Simulation summary

1. WMoSi4 (tungsten molybdenum silicide), (100)-oriented film, about 8 Å thick ({001} on the underlying tetragonal axes): DFT (PBE) vacuum work function 4.48 eV
2. TiGaSb (titanium gallium antimonide) (Fdd2, #43), (100) surface plane, 6.7 Å film: DFT-LDA vacuum work function 4.40 eV
3. MgZn4S5 (magnesium zinc sulfide) (Imm2, #44): DFT (PBEsol) mean atomic volume 19.8 A^3/atom
4. NbMoCN (P3m1, #156), phosphorus atom occupying a carbon lattice site (PC), 1 in 9: DFT (PBEsol) ΔE_sub 0.27 eV